Formula & Space group & System & Theory & Remark & Result \\
\hline
cubic Rh & Fm$\bar{3}$m & brittle cleavage on a (111) plane containing an interstitial hydrogen layer, hydrogen sheet concentration 5.33/nm², equivalent to 1 in every 3 primitive planar cells, neutral supercell, split at an interlayer distance of 2.19 Å & DFT-r2SCAN & not checked against measurements; r2SCAN probably overstates the clean faces' magnetism & relaxed work of separation W$_{sep}$ (both surfaces combined) 3.83 J/m² \\
glassy Na$_{2}$Si$_{2}$O$_{5}$ & - & reaction Si-O + HF → Si-F + H-O of one molecule with one Si-O bond, reacted configuration for one typical 1.64 Å bond, starting first shell of attacked Si: 4 O, of departing O: 2 Si, starting angle at O 130° & r2SCAN+rVV10 & a learned potential made the glass; other bonds change too & partial charge of the attacked silicon from Bader analysis 3.24 e; Bader charge on the leaving O atom -1.53 e; partial charge (Bader) on the molecule's F -0.88 e; partial charge (Bader) on the transferred H 0.68 e \\
solid Cr(C5H4Me)2 & - & P21/c phase, molecular solid, 4 formula units in each primitive cell & rev-vdW-DF2 & this method missed its lab check on differences between like compounds; melting and decomposition are ignored; this method overstates metal-organics' vapor pressures, on average over tenfold; this functional's sublimation energies depend on the pseudopotentials & log₁₀[p$_{vap}$(25 °C)/Pa] 0.1; log₁₀[p$_{vap}$(75 °C)/Pa] 2.3; log₁₀[p$_{vap}$(125 °C)/Pa] 4.0; sublimation temperature at 1 Torr vapor pressure 343 K \\
SiH$_{2}$N(CH$_{3}$)$_{2}$* dissociation to N(CH$_{3}$)$_{2}$* and SiH$_{2}$* on the mixed Ni/Si termination of NiSi(010) (b < a < c setting) & - & - & rev-vdW-DF2 & this method missed its lab check & forward activation barrier from the adsorbed reactant 0.21 eV \\
isolated Ru(ads) at step B (triangular microfacet) of Au(111) & - & - & r2SCAN+rVV10 & the adatom is metastable, as it's lower once it enters or rearranges the surface & total-energy difference, adatom at the base of the step minus adatom on the terrace -1.019 eV \\
Si(111), with one OH on each top Si atom & - & ordered monolayer of the silanetriol C4H12O3Si (O-H* + R-Si(OH)3 → O-Si(OH)2R* + H2O, R = butyl), molecular coverage 3.13 nm⁻², 2 per periodic cell & rev-vdW-DF2 & this kind of calculation missed its lab check; such changes were mostly too negative; the silanes aren't cross-linked & coating-induced vacuum level shift without band bending 0.73 eV \\
cubic S$_{3}$SeZn$_{4}$ & P$\bar{4}$3m & Cr substitutional on Zn, alloy with ordered site occupancies & DFT-HSE06 & this method missed its lab check on levels & photoluminescence linewidth at 300 K for recombination of a conduction-band electron with the defect in charge state +1 0.38 eV \\
O vacancy at the 180° domain wall on (010) in polar orthorhombic (Pca2₁) HfO$_{2}$ & - & with the tetragonal pattern reversed and the polar layers in register, which is locally Pbca, at +1% biaxial strain across the polar axis, charge +2, defect at (0.25, 0.75, 0.25) of the non-polar parent's cell, 3-fold O site, one defect per 53 Å² of wall, wall moving with oxygen crossing the cation plane & LDA on r2SCAN+rVV10 geometries & not checked against measurements; uncorrected for its images' field, which can attract the wall & ΔE‡ of the domain-wall step through the defect, easier direction 1.010 eV; energy barrier for the domain wall to step through the defect in the harder direction 1.111 eV; overall barrier to wall passage through the defect, lower-barrier direction 1.143 eV; overall DW propagation barrier across the defect site (harder direction) 1.143 eV \\
zinc blende SZn & F$\bar{4}$3m & Bi substitutional on Zn & DFT-HSE06 & - & ZPL (h⁺ capture at q = 0) 2.45 eV; Franck–Condon shift for hole capture at charge 0 0.66 eV; mean phonon energy E$_{ph}$ for capture of a hole by the 0 charge state 23 meV; lower bound on the Huang–Rhys factor S for hole capture in charge state 0 28.3; classical barrier ΔE$_{b}$ for non-radiative hole capture in the 0 charge state 1.21 eV; emission peak energy for radiative hole capture in charge state 0 1.79 eV \\
a free-standing (0001) film of 6 cation layers cut from wurtzite (P63mc) ZnO & - & 2×2 cell, with 2 × (OH⁻ added on the positive face and H⁺ added on the negative face) per 36 Å² cell & r2SCAN on r2SCAN+rVV10 geometries & not checked against measurements & surface energy per unit area (mean of both faces, relative to the crystal and free H2O at 0 K) 0.49 J/m²; excess energy over bulk wurtzite (space group P63mc) and isolated H$_{2}$O at 0 K 92.2 meV per cation \\
w-Zn$_{0.67}$Mg$_{0.33}$O with 4.17% Ce and 4.17% compensating vacancies on the cation sublattice & - & zero stress, single Zn$_{28}$Mg$_{16}$Ce$_{2}$O$_{48}$ SQS, homogeneous polarization switching via the nonpolar h-BN-like phase & DFT-r2SCAN & the same calculation in r2SCAN+rVV10 missed its lab check; real films switch at far lower fields & intrinsic switching field from the maximum slope of the energy path, forward 8.2 MV/cm; homogeneous-switching coercive field from the path's steepest slope, backward 10.7 MV/cm \\
clean (110) surface of GaAs & - & surface Ga atom (bonded to 3 As, and to N of the adsorbate; 0.1 Å below the adsorbate-free surface's top heavy atom; one of 2 alike) beside the adsorbed product of the step Ti(NMe2)4 → Ti(NMe2)3* + NMe2*, adsorbed at a surface density of 0.74 × 10¹⁴ per cm² & r2SCAN on r2SCAN+rVV10 geometries & the product may have lower forms & ground-state Bader charge of Ga 1.02 e; net Bader charge of the core-ionized gallium atom, core-hole charge included 1.02 e; initial-state Ga 2p3/2 CLS range over like atoms (max − min) 0.33 eV \\